First-principles data

H_fcc/Ru(0001) at θ_H = 1, Si atom (bonded to 3 O and C) of intact adsorbed (3-aminopropyl)triethoxysilane, adsorbate coverage of 0.63 per nm²; r²SCAN ΔSCF on r²SCAN+rVV10 geometries (remark: its lab check passed, but had no case like this; at best metastable, as a reacted form is lower; the hole is probably overscreened in this small cell); Si 2p3/2 core-level binding energy (CLBE, Fermi-level reference, aligned to one measured peak) 101.91 eV
hydroxylated (1̄11) surface of monoclinic HfO₂, bearing 2.3 terminal and 2.3 bridging OH groups per square nanometre, reaction Cr(CO)6 → Cr(CO)5* + CO (neutral ligand's displacement), 1.31 nm² surface cell; rev-vdW-DF2//r²SCAN+rVV10 (remark: not checked against measurements; a more strongly bound state lies off this path; the barrier may be largely the molecule's release from another site); barrier height referenced to the adsorbed state 1.56 eV; E_a,overall incl. desorption (largest energy increase from any state to a later one) 1.56 eV
ordered Mg₀.₂₅Zn₀.₇₅Se [No. 215], In at the Mg position (In(Mg)), ordered alloy; DD-RSH-CAM (remark: a lower state may be missing; a charge may not be stable; a further charge may be stable; this method missed its lab check); most positive stable charge state 1 e; lowest value of q among the stable charge states -1 e
trisilylamine adsorbed on α-cristobalite SiO2(101) with 4.9 F per nm², molecular adsorbate, areal density 0.61 nm⁻²; r²SCAN+rVV10; d_min(Si_ads···F_surf), nonbonded 3.28 Å
W(NtBu)2(NMe2)2 adsorbed on bare Al(111), molecular adsorbate, areal density 0.69 nm⁻²; rev-vdW-DF2 (remark: the same calculation in r2SCAN+rVV10 missed its lab check); energy of adsorption, negative when adsorption is favorable -1.46 eV
adsorbed CH₃C(C)O on Pt(111); rev-vdW-DF2 (remark: this method missed its lab check); E_f [CH₄(g)/H₂O(g)/H₂(g) reference] 3.03 eV
a Ge dangling bond (backed by three Ge) near the interface of SiO2 on Ge(001), 1.1 Å into the Ge from interface 2, total charge +1, reaction: Ge-H + H in a bond of the channel → bare Ge + H2; HSE06 (remark: one path at one site in one model; not checked against measurements); energy barrier from the initial state to the transition state 0.93 eV
In₂O₃ in the amorphous phase, O atom (neighbours In at 2.08 Å (which has 4 O), In at 2.11 Å (5 O), In at 2.17 Å (6 O)), sample 7, generated by quenching, no defect introduced, smeared by 1 eV, energy axis anchored to the peak position measured for ZnO; LAK with a full core hole on r²SCAN geometries (remark: not checked against measurements; a learned potential made the glass); O K-edge absorption intensity at the top of peak 1 of 3 (as a cross section) 0.83 Mb; O K-edge absorption cross section at the 2nd of 3 peaks 0.79 Mb; maximum cross-section of the 3rd of 3 peaks in the O K-edge absorption spectrum 0.32 Mb
the reaction IrF6* → IrF5* + F* on Ir(211) precovered with 5.5 H per nm², 1.09 nm² cell; r²SCAN+rVV10//rev-vdW-DF2 (remark: the same calculation in rev-vdW-DF2 missed its lab check on clean surfaces' barriers; it binds differently on the clean surface); coverage-induced shift of the transition-state energy from its clean-surface value, both relative to the gas phase 1.10 eV
HfSiO₄ glass, reaction Hf-O + H2S → Hf-SH + H-O of one molecule with one Hf-O bond, attack on Hf bonded to 6 O, cleaving one 1.97 Å bond to O that bridges 2 Hf at 107°, site chosen for low product energy; transition-state theory on r²SCAN+rVV10 (remark: not checked against measurements; a learned potential made the glass; other bonds change too; the search is unsure in glasses with a metal; includes the molecule's move from another atom, where it may react more easily; the attacked bond doesn't fully break; no tunnelling or back reaction); log10 of the rate constant in s⁻¹ from the pre-reaction complex at 400 °C 6.6; log10 of the rate constant in s⁻¹ from the pre-reaction complex at 900 °C 9.4
O vacancy in amorphous In–Ga–Mg–O with a cation ratio In:Ga:Mg of 1:1:1, average of 5 O sites with 1 In, 1 Ga and 1 Mg as nearest neighbors; HSE06 (remark: a learned potential made the glass; not checked against measurements); E_m,min for one vacancy hop, q = +2 0.56 eV
beryllium telluride [No. 216], under [100] uniaxial tensile stress; r2SCAN; minimum eigenvalue of the acoustic tensor at 25% tensile strain 6.5 GPa; minimum eigenvalue of the acoustic tensor at 27.5% tensile strain 5.2 GPa
wurtzite gallium nitride, complex of O at the N position and a N-site vacancy (O(N)–V(N)), charge +1, spin 1/2, about Cs symmetry, nucleus: O with 4 Ga at 1.97 to 2.10 Å, part of the defect, 2.1 Å from the atom with the most spin; r²SCAN on HSE06 geometries (remark: in a test radical the isotropic part was over 25% off the all-electron value); isotropic ¹⁷O HFCC -105 MHz; anisotropic ¹⁷O hyperfine coupling constant b (A∥ = a + 2b) -8.69 MHz
the aqueous cleavage of the Si-Si bond of SiH(OSiH3)(SiH3)-SiH3 (a cluster model of silicon's native oxide) by F⁻ with NH4⁺, 3 further explicit waters, etchant at 1 mol/L, its parts already together, associative path; LC-ωPBE-D3(BJ)/SMD//B3LYP-D4 (remark: this method missed its lab check; the change with temperature is unreliable); log10 of the per-bond transition state theory rate in s⁻¹ at 80 °C with 1 M preformed etchant complex -2.0
amorphous Ga-Zn oxide (Ga:Zn = 1:2), O atom (bonded to 1 Ga and 2 Zn; 2.71 Å from the defect) at an O vacancy with one H 2.1 Å away (charge +1; as H on metal; the missing O was bonded to 3 Ga; the metals nearest to the vacant site are Ga at 1.9 Å, Ga at 2.2 Å, Ga at 2.4 Å, Zn at 2.6 Å and Zn at 2.7 Å); HSE06 on r²SCAN geometries (remark: such values missed their lab check; a learned potential made the glass); ¹⁷O quadrupolar coupling constant C_Q -4.81 MHz
the gas-phase dissociative electron attachment e⁻ + SiF3(StBu) → SiF3⁻ + StBu; CCSD(T)//ωB97X-D3(BJ) (remark: not checked against measurements); E_th (thermochemical, 0 K) 1.71 eV
indium gallium oxide (amorphous, 1 In per 2 Ga), Ga atom (neighbours O at 1.86, 1.88, 1.89 and 2.05 Å; H at 1.70 Å; nearest metal Ga at 2.78 Å; 1.7 Å from the defect) at an O vacancy holding one H (charge +1; as H on metal; the missing O was bonded to 1 In and 3 Ga; nearest metals Ga at 1.9 Å, Ga at 1.9 Å, Ga at 2.2 Å, In at 2.3 Å and Ga at 3.4 Å); HSE06 ΔSCF on r²SCAN geometries (remark: not checked against measurements; a learned potential made the glass; without the cell's charged background, about 0.2 eV higher per unit of positive charge); Ga 2p BE shift vs. mean Ga BE of the defect-free film 0.00 eV
cluster of 6 Zn atoms on a 4H-SiC(0001) surface whose top-layer Si atoms are each terminated by a single H, not reacted with the substrate; rev-vdW-DF2 (remark: the same calculation in r2SCAN+rVV10 missed its lab check; a larger cell may hold a lower, longer shape); energy of the heaped or upright form relative to the flat-lying form -0.04 eV
IGZO [No. 10], interstitial N (Nᵢ), Ga and Zn ordered in rows, charge 0, spin 1/2, about Cs symmetry, nucleus: In with 5 O at 2.16 to 2.19 Å and 1 N at 2.18 Å, 2.18 Å from the atom with the most spin; PBEsol on HSE06 geometries (remark: the isotropic part lacks core polarization); ¹¹⁵In isotropic hyperfine constant -136 MHz; ¹¹⁵In anisotropic HF coupling A_aniso (A∥ = A_iso + 2A_aniso) -2.68 MHz
Al(OH)₂(H₂O)-PH₂ + H₂O₂ reaction in water (Al–P bond oxidation, cluster model of AlP), stepwise oxidative pathway, 1 M etchant, 3 added explicit waters; ωB97M-V/C-PCM//B3LYP-D4 (remark: this method missed its lab check; includes the metal's uptake of water; the metal may hold too few waters); ΔG_RC relative to isolated reactants (T = 25 °C) -19.3 kJ/mol; ΔG‡ of the first step (H transfer) measured from the separated reactants at 25 °C 30.0 kJ/mol; relative Gibbs free energy of INT1 vs. separated reactants (bond intact, no new non-water group on the metal, 25 °C) -30.3 kJ/mol; G_rel(TS2) at 25 °C (Al–O bond making, isolated reactants = 0) -29.9 kJ/mol; relative free energy of the bond-intact second intermediate bearing a new non-aqua ligand on the metal (25 °C, sum of isolated reactants set to zero) -43.5 kJ/mol; Gibbs free energy of TS3 (2 H transfers) relative to the separated reactants at 25 °C -29.0 kJ/mol
gaseous Ti(NH2), name: amidotitanium; binary-encounter-Bethe (BEB) theory on G0W0 levels//ωB97X-D3(BJ) (remark: not checked against measurements); total cross section for ionization by electron impact at 50 eV 8.44 Å²; total cross section for ionization by electron impact at 70 eV 8.56 Å²; total cross section for ionization by electron impact at 100 eV 8.16 Å²; total cross section for ionization by electron impact at 200 eV 6.43 Å²; total cross section for ionization by electron impact at 500 eV 3.80 Å²; total cross section for ionization by electron impact at 1000 eV 2.31 Å²
the reaction H2O* → OH* + H* on Rh(211) precovered with 1.7 hfac per nm², 1.78 nm² cell, hfac: hexafluoroacetylacetonate; harmonic transition-state theory on optB88-vdW//rev-vdW-DF2 (remark: the same calculation in rev-vdW-DF2 missed its lab check on clean surfaces' barriers; the layer has a lower arrangement that the search missed; counts from the reactant's rearranged layer; the search may have missed a lower arrangement of the layer; any barrier to entering the layer is left out); log10 of the probability of reaction per impinging gas molecule at 300 °C, provided the layer does not block it -2.5
unsupported (0001) nanosheet of 6 cation layers taken from the wurtzite polymorph of ZnO (P6_3mc), 2×2 slab, positive and negative faces covered with NH₂⁻ and H⁺, respectively, at 3 per 36 Å² each; r²SCAN+rVV10 (remark: not checked against measurements; the relaxation didn't fully converge); normalised mid-film polar displacement δ/δ_bulk along the bulk displacement direction 114 %; absolute in-plane polar displacement of the cations with respect to the anions at mid-film 0.000 Å; polar cation shift u_⊥ w.r.t. anions (film center, toward the + face) 0.713 Å
zinc-blende InP [F-43m], Na on In's site, charge -1, spin 1/2, about C3v symmetry, nucleus: Na with 4 P at 2.66 to 2.79 Å, part of the defect, 2.79 Å from the atom with the most spin; r²SCAN on HSE06 geometries; ²³Na quadrupolar coupling constant C_Q 2.36 MHz; Voronoi spin population of the atom 0.050 electrons
6-layer stack of BN in Ab Ca Ab Ca Ab Bc stacking, registry given bottom first, anions in caps; LDA (remark: not checked against measurements); average electrostatic potential at the atoms of layer 2 relative to those of layer 1 (layers numbered from the bottom) -126.0 mV; average electrostatic potential at the atoms of layer 3 relative to those of layer 2 (layers numbered from the bottom) 136.6 mV; average electrostatic potential at the atoms of layer 4 relative to those of layer 3 (layers numbered from the bottom) -136.8 mV; average electrostatic potential at the atoms of layer 5 relative to those of layer 4 (layers numbered from the bottom) 142.5 mV; average electrostatic potential at the atoms of layer 6 relative to those of layer 5 (layers numbered from the bottom) 131.2 mV
tantalum nitride [No. 187], interstitial P (Pᵢ), ground-state configuration, P kicks out N and occupies its site, 1 N + 6 Ta neighbours, host N off lattice sites, μ_P from P2(g); r2SCAN (remark: not checked against measurements; the small cell strains the interstitial, raising its energy); energy of solution ΔE_sol (ZPE not included) 6.31 eV; E_sol (with ZPE) 6.38 eV
polar orthorhombic (Pca21) HfO2 with Gd on 12.5% of the cation sites and compensating vacancies on 3.12% of the O sites, (111) film at 0% biaxial strain, one quasi-random Hf28Gd4O62 cell; r²SCAN+rVV10 (remark: not checked against measurements; 4f levels left out); calculated bandgap (counting any defect levels) 4.23 eV
monoclinic gallium oxide, complex of Ca at the Ga position and Fe at the Ga position (Ca(Ga)–Fe(Ga)), charge +1, spin 3/2, on the Ga site with 6 O at a mean 2.00 Å and the Ga site with 6 O at a mean 2.00 Å, about C1 symmetry, nucleus: O with 1 Fe at 1.87 Å and 2 Ga at 1.89 to 1.93 Å, 1.87 Å from the atom with the most spin; r²SCAN on HSE06 geometries (remark: the ground state is unsure; in a test radical the isotropic part was over 25% off the all-electron value); isotropic ¹⁷O HFCC -7.08 MHz; anisotropic ¹⁷O hyperfine coupling constant b (A∥ = a + 2b) -4.76 MHz
amorphous Si₃N₄ with NH₂ and NH surface densities of 4.3 and 4.3 nm⁻², etch step (*N)2SiF2 + HF(g) → (*N)SiF3 + *NH (HF breaking the Si-N back bond; once the site has reacted with 1 HF), attack on the 1.72 Å bond of the Si with pre-reaction bonds to F (1.59, 1.60 Å) and N (1.72, 1.73 Å), in a cell of 1.16 nm²; r²SCAN+rVV10 (remark: not checked against measurements; its edge-sharing tetrahedra may be unusually reactive; one patch of a glass that a learned potential made; one site of one small amorphous model; the surface is metastable, as it has a lower form); reaction energy from separated reactants to product -1.07 eV
gas-phase dissociative ionization e⁻ + TiCp(NMe2)3 → TiCp(NMe2)2 + NMe2⁺ (rearranged) + 2 e⁻; B2GP-PLYP-D3(BJ)//ωB97X-D3(BJ) (remark: not checked against measurements); E_th (thermochemical, 0 K) 8.81 eV
monoclinic zirconia, complex of C at the O position and Ti at the Zr position (C(O)–Ti(Zr)), charge -1, spin 1/2, on the O site with 4 Zr at a mean 2.21 Å, about C1 symmetry, nucleus: Ti with 6 O at 1.91 to 2.42 Å and 1 C at 1.99 Å, part of the defect, 1.99 Å from the atom with the most spin; HSE06 (remark: transition-metal guests' couplings missed their lab check; this charge is never the stable one; much of the isotropic part may be the PAW potential's error; the orbital term is left out, and may be large); ⁴⁷Ti principal hyperfine coupling constant (smallest in magnitude) 0.55 MHz; principal value of A(⁴⁷Ti) with the second-largest magnitude 1.92 MHz; ⁴⁷Ti hyperfine matrix eigenvalue with the largest absolute value 2.55 MHz; core contribution to A_iso(⁴⁷Ti) -2.28 MHz
amorphous Ga-Zn oxide (Ga:Zn = 1:1), O atom (bonded to 1 Ga and 3 Zn; 3.61 Å from the defect) at an O vacancy (charge 0; the missing O was bonded to 1 Ga and 2 Zn; nearest metals Zn at 1.4 Å, Ga at 1.7 Å, Zn at 1.9 Å, Ga at 3.1 Å and Ga at 3.4 Å); HSE06 on r²SCAN geometries (remark: such values missed their lab check; a learned potential made the glass); ¹⁷O quadrupolar coupling constant C_Q -3.42 MHz